The reaction O-H* + Mo(MeCp)(CO)2(NO) → O-Mo(CO)2(NO)* + MeCpH (Mo(MeCp)(CO)2(NO) = dicarbonyl(methylcyclopentadienyl)(nitrosyl)molybdenum) on OH-terminated a-WO3 (4.1 OH/nm²) as a model for tungsten native oxide (1.46 nm² supercell) was studied in r2SCAN+rVV10 (remark: one patch of a glass that a learned potential made), where its length of the new Mo-O bond in the product equals 2.12 Å.